{"compound": "CoRh2Ir2", "space_group": "Immm, orthorhombic", "method": "DFT (r2SCAN)", "mean Bader atomic volume of cobalt [Å3]": 9.6, "mean Bader atomic volume of rhodium [Å3]": 13.3, "mean Bader atomic volume of iridium [Å3]": 15.4}
{"compound": "Tb2Te3", "space_group": "Fddd, orthorhombic", "method": "r²SCAN+rVV10", "mean Bader atomic volume of terbium [Å3]": 18.1, "mean Bader atomic volume of tellurium [Å3]": 45.6}
{"compound": "Ta2Fe3Sn", "space_group": "P6_3/mmc, hexagonal", "method": "DFT (r2SCAN)", "mean Bader atomic volume of tantalum [Å3]": 16.3, "mean Bader atomic volume of iron [Å3]": 12.9, "mean Bader atomic volume of tin [Å3]": 18.2}
{"compound": "Rb2U3Se8", "space_group": "C2/m, monoclinic", "method": "r²SCAN+rVV10", "mean Bader atomic volume of rubidium [Å3]": 29.2, "mean Bader atomic volume of uranium [Å3]": 20.3, "mean Bader atomic volume of selenium [Å3]": 39.8}
{"compound": "NiV2O6", "space_group": "P-31m, trigonal", "method": "r²SCAN+U", "mean Bader atomic volume of nickel [Å3]": 8.8, "mean Bader atomic volume of vanadium [Å3]": 6.1, "mean Bader atomic volume of oxygen [Å3]": 11.2}
{"compound": "Rb2PbCeS4", "space_group": "P2/m, monoclinic", "method": "r²SCAN+rVV10", "mean Bader atomic volume of rubidium [Å3]": 28.2, "mean Bader atomic volume of lead [Å3]": 25.0, "mean Bader atomic volume of cerium [Å3]": 19.1, "mean Bader atomic volume of sulfur [Å3]": 33.0}
{"compound": "Sc2TiGaC", "space_group": "P4/mmm, tetragonal", "method": "DFT (r2SCAN)", "mean Bader atomic volume of scandium [Å3]": 11.2, "mean Bader atomic volume of titanium [Å3]": 12.5, "mean Bader atomic volume of gallium [Å3]": 31.9, "mean Bader atomic volume of carbon [Å3]": 15.9}
{"compound": "HfPd3Ga2", "space_group": "P-3m1, trigonal", "method": "DFT (r2SCAN)", "mean Bader atomic volume of hafnium [Å3]": 12.9, "mean Bader atomic volume of palladium [Å3]": 18.2, "mean Bader atomic volume of gallium [Å3]": 13.4}
{"compound": "TiCr2P3", "space_group": "Pm, monoclinic", "method": "DFT (r2SCAN)", "mean Bader atomic volume of titanium [Å3]": 9.5, "mean Bader atomic volume of chromium [Å3]": 10.1, "mean Bader atomic volume of phosphorus [Å3]": 20.0}
{"compound": "Na2OsO4", "space_group": "P-62m", "method": "DFT (r2SCAN)", "mean Bader atomic volume of sodium [Å3]": 8.0, "mean Bader atomic volume of osmium [Å3]": 10.8, "mean Bader atomic volume of oxygen [Å3]": 13.8}
{"compound": "Tc2O5", "space_group": "C2/c, monoclinic", "method": "DFT (r2SCAN)", "mean Bader atomic volume of technetium [Å3]": 9.7, "mean Bader atomic volume of oxygen [Å3]": 11.5}
{"compound": "TbFe4Al9Si6", "space_group": "P42/nmc", "method": "DFT (r2SCAN)", "mean Bader atomic volume of terbium [Å3]": 15.4, "mean Bader atomic volume of iron [Å3]": 21.1, "mean Bader atomic volume of aluminum [Å3]": 7.7, "mean Bader atomic volume of silicon [Å3]": 18.3}